crystal	space group	case	functional	remark	E_surf [J m-2]
Zn₂Pd₈Sb(110) surface	C2/m, no. 12	11.6 Å film	GGA-PBEsol	-	1.71
V4SbSe8	F-43m	(001) surface, 10.2 Å film	HSE	doubtful: it includes the strain energy of another functional's geometry	0.08
Hf₂Si(100) surface	I4/mcm, no. 140	13.0 Å film	r²SCAN	-	2.78
Al₃PdCo₂(110) surface	P4/mmm, no. 123	4.0 Å film	SevenNet-l3i5 (machine-learned potential)	-	1.67
TiCoNiCu	P4mm	(110) surface, 6.3 Å film	PET-OMat-S (machine-learned potential)	-	1.90
MgSO₄(100) surface	I4₁/amd, no. 141	9.9 Å film	HSE	-	0.25
ordered Ba₀.₅Ca₀.₅Au(110) surface	Fm3̄m, no. 225	8.0 Å film	GGA-PBEsol	-	0.53
BaSrZnP2	Cmc21	(010) surface, 8.3 Å film	PET-OMAD-S+D3(BJ) (machine-learned potential)	-	0.95
Ru₃V(101̄0) surface	P6₃/mmc, no. 194	14.0 Å film	HSE	doubtful: it includes the strain energy of another functional's geometry	2.51
PdAl	P213	(110) surface, 13.7 Å film	MACE-MPA-0 (machine-learned potential)	-	1.58
orthorhombic KCNS(010) surface	-	16.4 Å film	r²SCAN+rVV10	doubtful: it includes the strain energy of another functional's geometry	0.30
FeNb₂(100) surface	I4/mmm, no. 139	4.7 Å film	r²SCAN	-	2.48
AuYSi(112̄0) surface	P6₃mc, no. 186	6.4 Å film	optB88-vdW	-	1.63
KAsF6	C2/m	(010) surface, 7.7 Å film	PET-MAD-S 1.6 (machine-learned potential)	-	0.10
Cu₅Ge(100) surface	C2/m, no. 12	7.6 Å film	SevenNet-0 (machine-learned potential)	-	1.35
Sc4Ni5Zn	P4/mmm	(110) surface, 6.6 Å film	r²SCAN	-	1.44